Simulation summary

1. Ti2NbIn in Cmcm: AM05 mean density of states in a window of roughly ±0.2 eV centred on E_F 1.012 states/eV per atom
2. La6Co2Pd in P-31m, (11-20) surface, 10.4 Å film: HSE12s mean density of states in a window of roughly ±0.2 eV centred on E_F 0.820 states/eV per atom
3. NbRu2Fe in #123, (110) surface plane, 6.6 Å thick layer: HSE06 mean density of states in a window of roughly ±0.2 eV centred on E_F 0.509 states/eV per atom, spin polarization ratio near the Fermi energy -7.48 %, largest on-site spin moment 3.620 μ_B
4. CaZn2Si2 in #139, (100) surface plane, 6.3 Å thick layer: LDA mean density of states in a window of roughly ±0.2 eV centred on E_F 0.468 states/eV per atom
5. SrPd2Sb in #62, (100) surface plane, 11.6 Å thick layer: r2SCAN+SOC mean density of states in a window of roughly ±0.2 eV centred on E_F 0.531 states/eV per atom
6. MgAgBi, slab cut parallel to the (110) plane, with a thickness of about 12 Å: HSE06 mean density of states in a window of roughly ±0.2 eV centred on E_F 0.146 states/eV per atom
7. Co2Al in #65: GGA-PBEsol mean density of states in a window of roughly ±0.2 eV centred on E_F 0.977 states/eV per atom, spin polarization ratio near the Fermi energy -45.16 %, largest on-site spin moment 1.696 μ_B
8. MgAgCu in P4/nmm, (100) surface, 7.6 Å film: GGA-PBEsol mean density of states in a window of roughly ±0.2 eV centred on E_F 0.362 states/eV per atom
9. ScZr8, slab cut parallel to the (10-10) plane, ~7 Å thick ({11-20} of the parent hexagonal lattice), outermost Zr replaced by Ta: WC mean density of states in a window of roughly ±0.2 eV centred on E_F 1.895 states/eV per atom
10. VRh in #65: vdW-DF mean density of states in a window of roughly ±0.2 eV centred on E_F 0.736 states/eV per atom, Fermi-surface average of v_F 2.846 10⁵ m/s
11. SrRuRhSi2 in I-4m2, (100) surface, 4.2 Å film: GGA-PBEsol mean density of states in a window of roughly ±0.2 eV centred on E_F 0.778 states/eV per atom
12. BaPd2InAl in #129, (100) surface plane, 6.8 Å thick layer: r²SCAN mean density of states in a window of roughly ±0.2 eV centred on E_F 0.526 states/eV per atom
13. BaCa4Zn in P4/mmm, (110) surface, 10.8 Å film: HSE06 (remark: doubtful) mean density of states in a window of roughly ±0.2 eV centred on E_F 0.996 states/eV per atom
14. CoCu3 in #12, (010) surface plane, 4.9 Å thick layer: WC mean density of states in a window of roughly ±0.2 eV centred on E_F 1.078 states/eV per atom, largest on-site spin moment 1.857 μ_B
15. Ge2Si2C in #8, (010) surface plane, 5.4 Å thick layer: LDA mean density of states in a window of roughly ±0.2 eV centred on E_F 0.457 states/eV per atom
16. IrNiSi in #129, (100) surface plane, 12.2 Å thick layer: TM mean density of states in a window of roughly ±0.2 eV centred on E_F 0.808 states/eV per atom
17. NbPd2 in #139, (110) surface plane, 11.8 Å thick layer: HSE06 mean density of states in a window of roughly ±0.2 eV centred on E_F 0.502 states/eV per atom
18. Mg2Ge in #189: MS-B86bl mean density of states in a window of roughly ±0.2 eV centred on E_F 0.219 states/eV per atom
19. ZrVSnSe6 in #8, nanosheet, number of layers: 2: r2SCAN+D3(BJ) mean density of states in a window of roughly ±0.2 eV centred on E_F 0.305 states/eV per atom, largest on-site spin moment 1.454 μ_B
20. Pt4AuSn in #11, (001) surface plane, 13.8 Å thick layer: HSE06 mean density of states in a window of roughly ±0.2 eV centred on E_F 0.514 states/eV per atom
21. ZrPt5Zn4 in #123, (110) surface plane, 8.2 Å thick layer: GGA-PBEsol mean density of states in a window of roughly ±0.2 eV centred on E_F 0.548 states/eV per atom
22. Cs2RbNbOF5 in #107, (100) surface plane, 13.3 Å thick layer: r2SCAN+D3(BJ)-ATM (remark: doubtful: the average over energy may be far from the value at the Fermi level itself, and can even change the other way) mean density of states in a window of roughly ±0.2 eV centred on E_F 0.605 states/eV per atom
23. NbPdTe2 in #14, nanosheet, number of layers: 2: rev-vdW-DF2 mean density of states in a window of roughly ±0.2 eV centred on E_F 0.481 states/eV per atom
24. Ti2MoPd in #225, (110) surface plane, 4.4 Å thick layer: r²SCAN mean density of states in a window of roughly ±0.2 eV centred on E_F 0.728 states/eV per atom
25. MoPt3Cu2 in P4/mmm, (101) surface, 5.3 Å film: r²SCAN mean density of states in a window of roughly ±0.2 eV centred on E_F 0.690 states/eV per atom
26. BaSr2Zn4 in #71, (100) surface plane, 4.4 Å thick layer: HSE06 mean density of states in a window of roughly ±0.2 eV centred on E_F 0.843 states/eV per atom
27. La3In2Ga2 in #12, (010) surface plane, 10.4 Å thick layer: HISS mean density of states in a window of roughly ±0.2 eV centred on E_F 0.637 states/eV per atom
28. Sc3ZnAl2 in #123, (110) surface plane, 7.0 Å thick layer: GGA-PBEsol (remark: doubtful) mean density of states in a window of roughly ±0.2 eV centred on E_F 0.939 states/eV per atom
29. Sn2SiGe2 in C2/m, (010) surface, 3.8 Å film: GGA-PBEsol (remark: doubtful) mean density of states in a window of roughly ±0.2 eV centred on E_F 0.574 states/eV per atom
30. Y3Rh2Au3, slab cut parallel to the (10-10) plane, ≈12-Å-thick layer with the outermost Rh substituted by Pd, indices in the ordered crystal's lattice basis: GGA-PBEsol (remark: doubtful) mean density of states in a window of roughly ±0.2 eV centred on E_F 0.599 states/eV per atom
31. InGa4Bi, slab cut parallel to the (11-20) plane, ca. 7 Å thick, outermost gallium exchanged for germanium: GGA-PBEsol mean density of states in a window of roughly ±0.2 eV centred on E_F 0.523 states/eV per atom
32. Cr2Mn3Al in #123, (110) surface plane, 5.9 Å thick layer: GGA-PBEsol (remark: doubtful) mean density of states in a window of roughly ±0.2 eV centred on E_F 0.881 states/eV per atom, spin polarization ratio near the Fermi energy -37.36 %, largest on-site spin moment 2.636 μ_B